{"formula": "hexagonal Ca(OH)I", "sg": "P6₃mc", "xc": "G0W0 with spin-orbit coupling", "theoretical band gap [eV]": 5.2}
{"formula": "NaAuTe2", "sg": "Cmcm", "xc": "r²SCAN+rVV10", "density [g/cm³]": 5.92, "cohesive energy [eV/atom]": 2.88}
{"formula": "rhombohedral Ca₂ScAsO₆", "sg": "R-3", "xc": "HSE06", "theoretical least direct gap [eV]": 5.52}
{"formula": "hexagonal NaCa₄Be₅Si₅", "sg": "P-6m2", "xc": "r2SCAN", "logarithmic mean energy of the phonons that couple in r2SCAN [meV]": 35.4, "London penetration depth without defects in r2SCAN [nm]": 84, "coherence length without defects in r2SCAN [nm]": 3210, "spread of the superconducting gap over the Fermi surface in r2SCAN [%]": 139, "product of λ and the phonons' mean square energy in r2SCAN [meV²]": 736}
{"formula": "cubic ThPaTc₂", "sg": "Fm-3m", "xc": "r2SCAN", "theoretical band gap [eV]": 0.0}
{"formula": "Al2VO4(PO4)", "sg": "C2", "xc": "at 0 K, r²SCAN", "largest clamped Pockels coefficient r [pm/V]": 1.58, "clamped n³r in the best direction [pm/V]": 5.9, "largest clamped n³r over the permittivity along the field [pm/V]": 1.38}
{"formula": "AgAlSnS4", "sg": "I-4", "xc": "r²SCAN+rVV10", "volume [Å³ per atom]": 23}
{"formula": "Hg2PI", "sg": "P-4m2", "xc": "r2SCAN", "formation energy [eV per atom]": -0.1}
{"formula": "rhombohedral Ra₃Ho₄O₉", "sg": "R-3c", "case": "treated as non-magnetic", "xc": "r2SCAN", "density [g/cm³]": 8.95}
{"formula": "NiP2", "sg": "P21/c", "xc": "r2SCAN", "formation energy [eV per atom]": -0.3, "experimental value": "NiP2 (C2/c): formation enthalpy -129.3 kJ/mol (298 K, relative to white phosphorus)"}
{"formula": "orthorhombic LuGaSiO₅", "sg": "Pbam", "xc": "r2SCAN", "theoretical band gap [eV]": 5.0}
{"formula": "monoclinic Fr₂MgH₄", "sg": "C2/m", "xc": "r²SCAN+rVV10", "formation energy [eV per atom]": -0.3}